DFT results

r2SCAN+rVV10 run on orthorhombic germanium monoxide (GeO) (space group No. 31) finished: average on-site force constant of Ge = 202 N/m, average on-site force constant of O = 175 N/m
r2SCAN run on Mg6In2N (space group Fm-3m) finished: average on-site force constant of Mg = 71 N/m, average on-site force constant of In = 63 N/m, average on-site force constant of N = 140 N/m
r2SCAN+U run on monoclinic NaNi(SO4)F·2H2O (space group No. 11) finished: average on-site force constant of Na = 46 N/m, average on-site force constant of Ni = 234 N/m, average on-site force constant of H = 270 N/m, average on-site force constant of S = 1223 N/m, average on-site force constant of O = 435 N/m, average on-site force constant of F = 122 N/m
r2SCAN+U run on orthorhombic VGdO3 (space group No. 62) finished: average on-site force constant of Gd = 208 N/m, average on-site force constant of V = 322 N/m, average on-site force constant of O = 188 N/m
r2SCAN run on CuAu3 (space group Pm-3m) finished: average on-site force constant of Cu = 44 N/m, average on-site force constant of Au = 116 N/m
r2SCAN run on monoclinic aluminum tantalate (AlTaO4) (space group No. 12) finished: average on-site force constant of Al = 301 N/m, average on-site force constant of Ta = 681 N/m, average on-site force constant of O = 286 N/m
r2SCAN run on Ca2Pt3Al9 (space group Cmcm) finished: average on-site force constant of Ca = 111 N/m, average on-site force constant of Pt = 165 N/m, average on-site force constant of Al = 131 N/m
r2SCAN run on tetragonal MgK2H4 (space group No. 139) finished: average on-site force constant of K = 39 N/m, average on-site force constant of Mg = 108 N/m, average on-site force constant of H = 43 N/m
r2SCAN run on rhombohedral cesium hexafluorobismuthate (CsBiF6) (space group No. 148) finished: average on-site force constant of Cs = 29 N/m, average on-site force constant of Bi = 669 N/m, average on-site force constant of F = 121 N/m
r2SCAN run on GeS2 (space group I-42d) finished: average on-site force constant of Ge = 259 N/m, average on-site force constant of S = 151 N/m
r2SCAN run on trigonal BiB2O4F (space group No. 145) finished: average on-site force constant of Bi = 205 N/m, average on-site force constant of B = 502 N/m, average on-site force constant of O = 362 N/m, average on-site force constant of F = 175 N/m
r2SCAN run on HfGe2O6 (space group C2/c) finished: average on-site force constant of Hf = 423 N/m, average on-site force constant of Ge = 598 N/m, average on-site force constant of O = 289 N/m
r2SCAN run on L12 GaFe3 finished: average on-site force constant of Fe = 158 N/m, average on-site force constant of Ga = 161 N/m
r2SCAN run on hexagonal MgLa4Si3O13 (space group No. 173) finished: average on-site force constant of La = 200 N/m, average on-site force constant of Mg = 95 N/m, average on-site force constant of Si = 746 N/m, average on-site force constant of O = 255 N/m
r2SCAN run on rhombohedral IrRhMg2O6 (space group No. 146) finished: average on-site force constant of Mg = 168 N/m, average on-site force constant of Rh = 432 N/m, average on-site force constant of Ir = 603 N/m, average on-site force constant of O = 219 N/m
r2SCAN+rVV10 run on C8H8CoN4O2S2 (space group P21/c) finished: average on-site force constant of Co = 147 N/m, average on-site force constant of C = 805 N/m, average on-site force constant of O = 316 N/m, average on-site force constant of N = 716 N/m, average on-site force constant of H = 227 N/m, average on-site force constant of S = 221 N/m
r2SCAN run on orthorhombic Au3Sc (space group No. 59) finished: average on-site force constant of Sc = 102 N/m, average on-site force constant of Au = 93 N/m
r2SCAN+rVV10 run on monoclinic tin(II) hydrogen phosphate (SnHPO4) (space group No. 14) finished: average on-site force constant of Sn = 125 N/m, average on-site force constant of H = 190 N/m, average on-site force constant of P = 993 N/m, average on-site force constant of O = 356 N/m
r2SCAN+U run on orthorhombic vanadium dioxide (VO2) (space group No. 62) finished: average on-site force constant of V = 531 N/m, average on-site force constant of O = 237 N/m
r2SCAN run on BaZr(BO3)2 (space group R-3c) finished: average on-site force constant of Ba = 79 N/m, average on-site force constant of Zr = 386 N/m, average on-site force constant of B = 621 N/m, average on-site force constant of O = 320 N/m
r2SCAN run on LiErP4O12 (space group C2/c) finished: average on-site force constant of Li = 66 N/m, average on-site force constant of Er = 214 N/m, average on-site force constant of P = 1047 N/m, average on-site force constant of O = 397 N/m
r2SCAN+rVV10 run on hexagonal ZIS (space group No. 164) finished: average on-site force constant of Zn = 110 N/m, average on-site force constant of In = 146 N/m, average on-site force constant of S = 127 N/m
r2SCAN run on trigonal AmLi3Sb2 (space group No. 164) finished: average on-site force constant of Li = 37 N/m, average on-site force constant of Am = 87 N/m, average on-site force constant of Sb = 79 N/m
r2SCAN+rVV10 run on Ca6S5 (space group C2/m) finished: average on-site force constant of Ca = 85 N/m, average on-site force constant of S = 94 N/m